Simulation summary

With RPBE on r2SCAN geometries, we obtain for vacancy-assisted palladium migration in hafnium(III) nitride (HfN) [No. 225] (on the Hf sublattice, in a pair with one Hf vacancy) (remark: not checked against measurements) a binding energy of the solute–vacancy pair (positive values mean binding) of 0.11 eV.

Calculations on vacancy-assisted gallium migration in ruthenium monoaluminide (RuAl) [No. 221] (on the Ru sublattice, in a pair with one Ru vacancy) with PBEsol on r2SCAN geometries (remark: not checked against measurements) yield a binding energy of the solute–vacancy pair (positive values mean binding) of 0.28 eV.